DFT results

We ran rev-vdW-DF2 on a single Sb adatom on the hydroxylated (0001) surface of α-Al$_2$O$_3$, 15.3 bridging OH groups per square nanometre (adsorption only, no surface reaction) (remark: the same calculation in r2SCAN+rVV10 missed its lab check) and found that its binding energy against the free atom (positive if bound) is 0.61 eV.

When a single Pd adatom on bare Si(100), with buckled dimers (p(2×2)) (unreacted with the surface) is calculated with HSE06+D3(BJ)//r2SCAN+rVV10 (remark: the same calculation in r2SCAN+rVV10 missed its lab check; an atom lies within the surface; the intact adatom is only metastable), the binding energy against the free atom (positive if bound) is 3.85 eV.

When one adsorbed Nb atom on an Ti(0001) substrate (adsorption only, no surface reaction) is calculated with RPBE (remark: the same calculation in r2SCAN+rVV10 missed its lab check; the slab's magnetism may be an artefact), the binding energy against the free atom (positive if bound) is 4.96 eV.

When a lone Fe ad-atom directly on TiC(100), with no layer in between (adsorption only, no surface reaction) is calculated with r2SCAN+rVV10 (remark: this method missed its lab check), the binding energy against the free atom (positive if bound) is 3.05 eV.

When a single Mg adatom on Ru(0001), with a quarter layer of O in hcp hollows (2×2) (adsorption only, no surface reaction) is calculated with r2SCAN+rVV10 (remark: this method missed its lab check; the slab's magnetism may be an artefact), the binding energy against the free atom (positive if bound) is 2.51 eV.

We ran rev-vdW-DF2 on a lone W ad-atom directly on GaAs(110), with no layer in between (reacted surface configurations included) (remark: the same calculation in r2SCAN+rVV10 missed its lab check; may include a change of the surface itself; an atom lies within the surface; it reacts with the surface, and a lower structure may well be missing) and found that its binding energy against the free atom (positive if bound) is 5.56 eV.

When the Zn monomer on monolayer MoTe$_2$ (adsorption only, no surface reaction) is calculated with HSE06+D3(BJ)//r2SCAN+rVV10 (remark: the same calculation in r2SCAN+rVV10 missed its lab check), the binding energy against the free atom (positive if bound) is 0.47 eV.

We ran RPBE on a lone Sn ad-atom directly on NiAl(110), with no layer in between (adsorption only, no surface reaction) (remark: the same calculation in r2SCAN+rVV10 missed its lab check) and found that its binding energy against the free atom (positive if bound) is 3.13 eV.